First-principles data

Compound & Symmetry & System & Theory & Remark & Result \\
\hline
monoclinic Sn2Ge2S3Te & Pm, no. 6 & two-dimensional crystal, 2 layers & rev-vdW-DF2 & - & mean nearest-neighbour (NN) spacing 2.573 Å; height difference Δz between the highest and lowest atoms 18.88 Å; average interlayer distance d 10.83 Å \\
orthorhombic MnFe2 & Fmmm, no. 69 & (001) face, 12.1 Å film & DFT-PBE & - & mean nearest-neighbour (NN) spacing 2.419 Å; extent of the slab's atomic coordinates along the surface normal 9.955 Å; minimum atomic pair distance r_min 2.411 Å \\
trigonal InGaAlN3 & P3m1, no. 156 & (11-20) face, 4.9 Å film & DFT-PBEsol & - & mean nearest-neighbour (NN) spacing 1.888 Å; extent of the slab's atomic coordinates along the surface normal 3.667 Å; minimum atomic pair distance r_min 1.808 Å \\
tetragonal TaNbRu2 & P4/mmm, no. 123 & (110) face, 6.5 Å film & DFT-PBE & - & mean nearest-neighbour (NN) spacing 2.667 Å; extent of the slab's atomic coordinates along the surface normal 4.485 Å; minimum atomic pair distance r_min 2.619 Å \\
MnP-type PdGe & Pnma & (100) surface, 11.4 Å film & DFT-PBEsol & - & mean nearest-neighbour (NN) spacing 2.487 Å; extent of the slab's atomic coordinates along the surface normal 10.52 Å; minimum atomic pair distance r_min 2.449 Å \\
K2SiF6 & - & (110)-oriented film, about 12 Å thick, with Br for the outermost F & DFT-PBE & - & mean nearest-neighbour (NN) spacing 2.048 Å; height difference Δz between the highest and lowest atoms 12.52 Å; substituent–host nearest-neighbor distance in the film 2.330 Å \\
Fe3Co2 & - & (0001)-oriented film, about 8 Å thick ({111} on the underlying cubic axes), with Ni for the outermost Co & DFT-PBE & - & mean nearest-neighbour (NN) spacing 2.384 Å; height difference Δz between the highest and lowest atoms 7.044 Å; substituent–host nearest-neighbor distance in the film 2.303 Å \\
trigonal In2BiTe3 & P-3m1, no. 164 & (10-10) face, 15.3 Å film & DFT-PBEsol & - & mean nearest-neighbour (NN) spacing 3.032 Å; extent of the slab's atomic coordinates along the surface normal 13.85 Å; minimum atomic pair distance r_min 2.953 Å \\
4H-SnSe2 & - & two-dimensional crystal, 2 layers & PBE+D3(BJ) & - & mean nearest-neighbour (NN) spacing 2.730 Å; height difference Δz between the highest and lowest atoms 9.212 Å; average interlayer distance d 6.014 Å \\
rocksalt TiN & - & (001) face, 10.5 Å film & DFT-PBEsol & - & mean nearest-neighbour (NN) spacing 2.059 Å; extent of the slab's atomic coordinates along the surface normal 8.530 Å; minimum atomic pair distance r_min 1.990 Å \\
InAs & - & (110) film, about 11 Å thick, with N for the outermost As & DFT-PBE & - & mean nearest-neighbour (NN) spacing 2.401 Å; height difference Δz between the highest and lowest atoms 7.489 Å; substituent–host nearest-neighbor distance in the film 2.151 Å \\
monoclinic SnGeO4 & P2/c, no. 13 & (001) face, 5.1 Å film & DFT-PBE & - & mean nearest-neighbour (NN) spacing 1.819 Å; extent of the slab's atomic coordinates along the surface normal 4.730 Å; minimum atomic pair distance r_min 1.749 Å \\
GeCrTe3 & R-3 & sheet, 1 layer & rev-vdW-DF2 & - & mean nearest-neighbour (NN) spacing 2.607 Å; height difference Δz between the highest and lowest atoms 3.441 Å; unit-cell parameter a 6.858 Å \\
VSnS3Se & P21/m & sheet, 1 layer & PBE+D3(BJ) & - & mean nearest-neighbour (NN) spacing 2.425 Å; height difference Δz between the highest and lowest atoms 3.070 Å; unit-cell parameter a 3.416 Å; lattice parameter b 6.390 Å \\
tetragonal SrPd2P2 & I4/mmm, no. 139 & (100) face, 8.4 Å film & DFT-r2SCAN & - & mean nearest-neighbour (NN) spacing 2.481 Å; extent of the slab's atomic coordinates along the surface normal 6.471 Å; minimum atomic pair distance r_min 2.175 Å \\
tetragonal KInTe2 & I4/mcm, no. 140 & (101) face, 5.7 Å film & DFT-PBE & - & mean nearest-neighbour (NN) spacing 3.019 Å; extent of the slab's atomic coordinates along the surface normal 4.139 Å; minimum atomic pair distance r_min 2.831 Å \\
orthorhombic FeSeS & Pmn2_1, no. 31 & (100) face, 5.2 Å film & DFT-PBEsol & doubtful & mean nearest-neighbour (NN) spacing 2.121 Å; extent of the slab's atomic coordinates along the surface normal 3.541 Å; minimum atomic pair distance r_min 2.038 Å \\
rocksalt MgO & - & (001) face, 8.3 Å film & DFT (LDA) & - & mean nearest-neighbour (NN) spacing 2.074 Å; extent of the slab's atomic coordinates along the surface normal 6.291 Å; minimum atomic pair distance r_min 2.067 Å \\
BiSbTe3 & C2/m & sheet, 1 layer & PBE+D3(BJ) & - & mean nearest-neighbour (NN) spacing 3.032 Å; height difference Δz between the highest and lowest atoms 7.529 Å; unit-cell parameter a 4.282 Å; lattice parameter b 7.437 Å \\
WSiGe & Pmmn & (010) surface, 4.0 Å film & DFT-PBE & - & mean nearest-neighbour (NN) spacing 2.584 Å; extent of the slab's atomic coordinates along the surface normal 2.768 Å; minimum atomic pair distance r_min 2.425 Å \\
orthorhombic PtCuAl & Ima2, no. 46 & (010) face, 6.5 Å film & DFT-PBE & - & mean nearest-neighbour (NN) spacing 2.419 Å; extent of the slab's atomic coordinates along the surface normal 4.737 Å; minimum atomic pair distance r_min 2.298 Å \\
monoclinic HfZrS3Se & Pm, no. 6 & two-dimensional crystal, 1 layer & PBE+D3(BJ) & - & mean nearest-neighbour (NN) spacing 2.563 Å; height difference Δz between the highest and lowest atoms 3.078 Å; unit-cell parameter a 3.660 Å; lattice parameter b 6.326 Å \\
rhombohedral Ga3Al2Sb5 & R3m, no. 160 & (11-20) face, 4.4 Å film & DFT-PBE & - & mean nearest-neighbour (NN) spacing 2.645 Å; extent of the slab's atomic coordinates along the surface normal 2.805 Å; minimum atomic pair distance r_min 2.642 Å \\
Al5PAs3Sb & R3m & (11-20) surface, 8.1 Å film & DFT-r2SCAN & - & mean nearest-neighbour (NN) spacing 2.426 Å; extent of the slab's atomic coordinates along the surface normal 7.284 Å; minimum atomic pair distance r_min 2.315 Å \\
rutile-type ZrO2 & - & (100) face, 12.3 Å film & DFT-PBE & - & mean nearest-neighbour (NN) spacing 2.044 Å; extent of the slab's atomic coordinates along the surface normal 11.81 Å; minimum atomic pair distance r_min 1.998 Å \\
orthorhombic TiVGe2Si2 & F222, no. 22 & (110) face, 6.3 Å film & DFT-PBE & - & mean nearest-neighbour (NN) spacing 2.452 Å; extent of the slab's atomic coordinates along the surface normal 5.921 Å; minimum atomic pair distance r_min 2.399 Å \\
cubic CdF2 & - & (110) face, 7.5 Å film & DFT (LDA) & - & mean nearest-neighbour (NN) spacing 2.238 Å; extent of the slab's atomic coordinates along the surface normal 5.710 Å; minimum atomic pair distance r_min 2.211 Å \\
CoTi & - & (110)-oriented film, about 12 Å thick, with Pt for the outermost Ti & DFT-PBEsol & - & mean nearest-neighbour (NN) spacing 2.420 Å; height difference Δz between the highest and lowest atoms 10.32 Å; substituent–host nearest-neighbor distance in the film 2.546 Å \\
tetragonal Ca2SrPBi & P4/mmm, no. 123 & (110) face, 9.2 Å film & DFT-PBE & - & mean nearest-neighbour (NN) spacing 2.928 Å; extent of the slab's atomic coordinates along the surface normal 6.233 Å; minimum atomic pair distance r_min 2.699 Å \\
rhombohedral SbAs & R3m, no. 160 & (11-20) face, 10.1 Å film & DFT-r2SCAN & - & mean nearest-neighbour (NN) spacing 2.616 Å; extent of the slab's atomic coordinates along the surface normal 7.839 Å; minimum atomic pair distance r_min 2.526 Å \\
Sc2GaN3 & P-3m1 & (10-10) surface, 5.4 Å film & DFT-PBEsol & - & mean nearest-neighbour (NN) spacing 1.958 Å; extent of the slab's atomic coordinates along the surface normal 4.991 Å; minimum atomic pair distance r_min 1.852 Å \\
orthorhombic CoNiSi2 & Pmc2_1, no. 26 & (010) face, 17.5 Å film & DFT-PBE & - & mean nearest-neighbour (NN) spacing 2.264 Å; extent of the slab's atomic coordinates along the surface normal 16.52 Å; minimum atomic pair distance r_min 2.212 Å \\